Calculated properties

We ran RPBE//r2SCAN+rVV10 on the reaction O-Sn(NMe2)3* + N2H4 → O-Sn(NMe2)2(NHNH2)* + HNMe2 (co-reactant's ligand exchange; following O-H* + Sn(NMe2)4 → O-Sn(NMe2)3* + HNMe2; the grafted Sn is bonded to one O of the surface) on SiO2(101) (α-cristobalite, 4.9 single silanols/nm²) (1.63 nm² cell) (remark: not checked against measurements) and found that its adsorption energy E_ads of the reactant (negative = exothermic) is 0.00 eV, its E(separated products) − E(separated reactants) is -0.24 eV, its reaction energy from separated reactants to separated products at the most favorable site found is -0.28 eV, its reaction energy from isolated reactants to adsorbed products (before desorption) is 0.03 eV and its energy cost of releasing the product molecule from the surface into the gas phase is -0.27 eV.